r2SCAN+rVV10 predicts that Y in place of Al at the 180° domain wall on (10-10) in wurtzite AlN (the zigzag inversion boundary IDB*, charge 0, one defect per 93 Å² of wall) (remark: not checked against measurements) has a domain-wall binding energy of the defect (positive = bound) of 0.060 eV and an abs(ΔE) between the two domains of 0.000 eV.
ωB97M-V//ωB97X-D3(BJ) predicts that gaseous HfF2 (name: hafnium difluoride) (remark: not checked against measurements) has a vertical electron detachment energy of the anion of 1.04 eV.
DFT (r2SCAN) predicts that hexagonal wurtzite ZnO with 4.17% oxygen deficiency in the form of uncompensated vacancies (Zn$_{48}$O$_{46}$ periodic cell, no epitaxial constraint, relaxed lattice) (remark: the same calculation in r2SCAN+rVV10 missed its lab check) has a high-frequency dielectric constant perpendicular to the c axis of 4.45 and a high-frequency dielectric constant parallel to the c axis of 4.53.
r2SCAN+rVV10 predicts that Pt_6 on hydroxylated α-Al$_{2}$O$_{3}$(0001) (15.3 bridging OH nm⁻²) (most stable structure located, not reacted with the substrate) (remark: this method missed its lab check) has an average adatom–adatom binding energy per atom of the cluster, isolated-adatom reference (positive = attractive) of 1.94 eV, a ΔE for detaching one adatom to infinite separation on the surface of 2.88 eV, a formation energy per metal atom (reference: bulk metal) of 2.19 eV, an average energy per atom needed to remove all atoms of the cluster from the surface to vacuum as free atoms of 3.92 eV, an energy required to break up into separate 4- and 2-atom clusters on the surface of 3.55 eV and an energy required to break up into separate 3- and 3-atom clusters on the surface of 3.53 eV.
transition-state theory with Eckart tunneling on r2SCAN-D4//ωB97X-D3(BJ) predicts that the gas-phase reaction MoOCl4 + Si(OOH)(OSiH3)3 → Mo(OOSi(OSiH3)3)(OH)Cl4 (second reactant: a molecular model of a hydroperoxide; surface modeled: silica) (remark: not checked against measurements; another of the model's groups binds in the highest saddle, which may lie too low) has a log₁₀[k$_{∞}$(100 °C)/(cm³ molec⁻¹ s⁻¹)] of -27.8, a log₁₀[k$_{∞}$(200 °C)/(cm³ molec⁻¹ s⁻¹)] of -25.7, a log₁₀[k$_{∞}$(300 °C)/(cm³ molec⁻¹ s⁻¹)] of -24.3 and a log₁₀[k$_{∞}$(400 °C)/(cm³ molec⁻¹ s⁻¹)] of -23.3.
r2SCAN+rVV10 predicts that gadolinium-doped HfO$_{2}$ in the polar Pca2_1 phase, Gd on 6.25% of cation sites with compensating V_O on 1.56% of O sites ((111) film, 0% biaxial strain, one Hf$_{30}$Gd$_{2}$O$_{63}$ SQS) has a mean Bader net atomic charge on gadolinium of 2.20 e, a mean Bader net atomic charge on hafnium of 2.73 e and a mean Bader net atomic charge on oxygen of -1.37 e.
ωB97M-V//ωB97X-D3(BJ) gives the gas-phase dissociation BH3(PMe3) → BH2(PMe3) + H (remark: not checked against measurements) a bond dissociation energy (BDE) at 0 K of 3.98 eV.
ωB97M-V//ωB97X-D3(BJ) gives gaseous VBr3 (name: vanadium tribromide) a ground-state 2S + 1 value of 3.
ωB97M-V/C-PCM//B3LYP-D4 gives the aq. reaction producing H$_{2}$ + GeF(OH)$_{2}$(SiH$_{3}$) from HF + GeH(OH)$_{2}$(SiH$_{3}$) (1 M undissociated species in pure water, implicit solvent only) (remark: checked against only a few measurements) a Δ$_{r}$G(25 °C) of -59.8 kJ mol⁻¹.
HSE06 on r2SCAN geometries gives an O atom (bonded to 2 In and 1 Ga; to 2 In, 1 Ga and 1 Zn without the defect; 2.82 Å from the defect) at an O vacancy (charge +2; the missing O was bonded to 2 In, 1 Ga and 1 Zn; nearest metals Ga at 2.3 Å, In at 2.3 Å, In at 2.5 Å, Zn at 2.7 Å and In at 3.6 Å) in amorphous mixed oxide of indium, gallium and zinc in the atomic proportions 4:1:1 (remark: such values missed their lab check; a learned potential made the glass; includes a lasting rearrangement of the glass) a ¹⁷O quadrupole coupling constant (C_Q) of 5.07 MHz.
r2SCAN on r2SCAN+rVV10 geometries predicts that adsorbed atomic O on bare NiSi(010), in the setting Pnma, whose b is the shortest axis (coverage 0.89 per nm²) (remark: the thin slab distorts; the surface is metastable, as it has a lower form; a bond of the surface opens) has a work function after adsorption of 4.97 eV.
scalar-relativistic ωB97M-V gives the H–Cd pair (neutral atoms, isolated) (lowest state found, E(AB) − E(A) − E(B)) (remark: not checked against measurements) an interatomic potential at 1.2 Å of 2.315 eV, an interatomic potential at 1.3 Å of 0.888 eV, an interatomic potential at 1.4 Å of 0.002 eV and an interatomic potential at 1.5 Å of -0.519 eV.
r2SCAN+rVV10 gives tricarbonyl(trimethylenemethane)ruthenium adsorbed on a full inhibitor layer of benzenethiol (bound by PhSH + NH2* → C6H5S* + NH3; 3.4 per nm²), less one molecule per cell, on amorphous Si$_{3}$N$_{4}$ with surface densities of 4.3 NH$_{2}$ and 4.3 NH per nm² (1.16 nm² surface unit cell) (remark: one patch of a glass that a learned potential made; the slab has a lower form) a minimum C(molecule)–H(surface) distance of 2.43 Å, a precursor Ru height above the top non-hydrogen atom of the undisturbed layer of 2.2 Å and a net Bader charge of the adsorbed molecule of 0.00 e.
ωB97M-V//r2SCAN+rVV10 predicts that AlMe3 adsorbed on hydroxylated wurtzite ZnO(10-10), with 3.0 terminal OH, 3.0 bridging OH and 3.0 H2O per nm² (coverage 0.75 × 10¹⁴ cm⁻², molecular state) (remark: not checked against measurements; counts from the monomer, though the vapour can be largely dimers; a bond of the surface opens) has an adsorption energy (negative if bound) of -1.59 eV.
harmonic transition-state theory on optB88-vdW//rev-vdW-DF2 predicts that the reaction TiI4* + Si* → TiI3* + SiI* on Si-terminated C54-TiSi2(111) (remark: the same calculation in rev-vdW-DF2 missed its lab check on barriers) has a log10 k$_{b}$ (s⁻¹ per site, unit coverages) at 300 °C of 6.5.
ωB97X-D3(BJ) predicts that gaseous ZrCl4(AsH3)⁺ (doublet, cation of: (arsine)tetrachlorozirconium) has a Hirshfeld spin population on the arsine ligand of 0.68.